## La$_{6}$GaAl$_{2}$ in Immm
r²SCAN results
absorption cross section per particle volume (C$_{abs}$/V) for a small sphere immersed in water, 400 to 700 nm: 19 μm²/μm³
absorption cross section per particle volume (C$_{abs}$/V) for a small sphere immersed in water, 700 to 1350 nm: 4.5 μm²/μm³

## MoMnCo$_{2}$ in Fm$\bar{3}$m
r²SCAN results
local magnetic moment on Mo: 0.11 Bohr magnetons
local magnetic moment on Mn: 3.51 Bohr magnetons
local magnetic moment on Co: 1.62 Bohr magnetons

## Ca$_{4}$AlSi$_{3}$ in Pmm2
r²SCAN results
interband ε$_{2}$ averaged over 800–2500 nm: 8.6

## In7GaO12 in C2/c
GW (G₀W₀@r2SCAN) results
calculated band gap: 3.0 eV

## Na$_{5}$Os$_{3}$O$_{12}$ in P31m
r²SCAN results
total magnetic moment per atom: 0.1 μ_B/atom

## BaCaRh$_{4}$ in F$\bar{4}$3m
r²SCAN results
atomic volume: 19 Å³/atom

## CaLaNi6Pt2B2 in P6/mmm
r²SCAN results
reflectivity at 450 nm: 51 %
reflectivity at 550 nm: 52 %
reflectivity at 633 nm: 52 %
reflectivity at 650 nm: 52 %

## MgGaVO4 in Imma
r2SCAN+U results
total magnetic moment per atom: 0.0 μ_B/atom